DFT results

Calculations on Cl* + H2* → H* + HCl* on Co(0001) with optB88-vdW//rev-vdW-DF2 (remark: not checked against measurements) yield a ΔEr (each adsorbed species calculated separately) of 0.99 eV.

With rev-vdW-DF2//r²SCAN+rVV10, we obtain for the reaction Ru(tmm)(CO)3 → Ru(tmm)(CO)2* + CO* (Ru(tmm)(CO)3 = tricarbonyl(trimethylenemethane)ruthenium) at a full inhibitor layer of 3-hexyne (bound by hexyne → C6H9* + H*; 2.6 per nm²) on bare C54-TiSi2(001) (1.57 nm² cell) (remark: not checked against measurements; the slab has a lower form) a reaction energy to the adsorbed products, relative to the separated reactants of 0.29 eV.

Calculations on the reaction AlCl* + H* → Al* + HCl* on Mo(321) with rev-vdW-DF2 (remark: this method puts whole depositions too far uphill) yield a ΔEr (each adsorbed species calculated separately) of 2.30 eV.

With RPBE//rev-vdW-DF2, we obtain for the surface step N(CH3)2* + NH3* → HN(CH3)2* + NH2* on the N/Ti-terminated (100) face of TiN (remark: not checked against measurements) a ΔEr (each adsorbed species calculated separately) of 0.12 eV.